First-principles data

With transition-state theory on rev-vdW-DF2//r2SCAN+rVV10, we obtain for the etch step (*O)3Si(OH) + HF(g) + H2O(g) → (*O)2SiF(OH) + *OH + H2O(g) (HF breaking the Si-O back bond, with H2O as the proton's relay) on SiO₂(101) (α-cristobalite) with a surface hydroxyl density of 4.9 nm⁻² in the form of single silanols (cell area 1.63 nm²) (remark: r2SCAN+rVV10 missed its lab check on barriers; the products lie above the transition state) a log10 of the rate constant of crossing the barrier in s⁻¹ (from the adsorbed state, 25 °C) of -8.2 and a log10 of the rate constant of crossing the barrier in s⁻¹ (from the adsorbed state, 250 °C) of 0.5.